DFT results

Task: estimate the HISS result for Hf_Ca in CaPd4Bi2 (space group P4_2/mnm, No. 136) (1-in-4 replacement).
Answer: density of states within about 0.4 eV of the Fermi energy 0.375 states/eV per atom

Q: What does PET-OMAD-S (machine-learned potential) give for Ti2Pt2GeSi (space group R3m)?
A: The Voigt–Reuss–Hill shear modulus is 63.35 GPa, the VRH Young's modulus is 168.4 GPa, the elastic constant C11 is 259.9 GPa, the elastic constant C12 is 121.9 GPa, the elastic constant C13 is 109.9 GPa and the elastic constant C33 is 273.9 GPa.

Q: What does AM05 give for Cd4Hg2MgZnTe8 (space group P1, No. 1)?
A: The electron effective mass is 0.05 mₑ.

Task: estimate the rVV10 result for Pd_Sb (site 2 of 3) in SbTe (space group P-3m1, No. 164) (1-in-24 replacement).
Answer: substitutional energy 0.3 eV

Q: What does r²SCAN give for a (11-20) slab of MgLaNi2Ga2 (space group P-3m1, No. 164) (6.3 Å slab)?
A: The average nearest-neighbour interatomic distance is 2.530 Å, the slab thickness between the outermost nuclei is 4.296 Å and the shortest nearest-neighbor distance is 2.368 Å.

Q: What does r²SCAN give for the (11-20) surface of MoN2 (space group P-6m2) (11.5 Å film)?
A: The theoretical energy gap is 0.0 eV.

Task: estimate the PET-OMat-S (machine-learned potential) result for FePtNi2 (space group I4/mmm, No. 139).
Answer: ΔE_f -0.1 eV atom⁻¹

Task: estimate the r²SCAN result for the (100) surface of Ti4CrGa3 (space group I4/mmm) (10.7 Å film).
Answer: average nearest-neighbour interatomic distance 2.622 Å, slab thickness between the outermost nuclei 9.106 Å and shortest nearest-neighbor distance 2.416 Å

Task: estimate the r²SCAN result for V_N (q = 0) (next to 4 Hf, 1 Ti and 1 Zr) in Hf3Zr3Ti2N8 (space group Cm, No. 8) (48-atom host supercell).
Answer: density of states within about 0.4 eV of the Fermi energy 0.374 states/eV per atom

Task: estimate the r²SCAN result for Co6Ga5Al (space group Cmmm).
Answer: density of states within about 0.4 eV of the Fermi energy 0.559 states/eV per atom

Q: What does GGA-PBEsol give for Cu_In (q = 0) in CuIn (space group P6_3/mmc, No. 194) (Cu-rich case, periodic cell with 24 atoms) (remark: doubtful)?
A: The ΔE_f is 0.5 eV.

Task: estimate the rVV10 result for Li_i (q = 0) in CrPSe4 (space group P-1, No. 2) (36-atom supercell, referenced to the pure elements).
Answer: ΔE_f -1.2 eV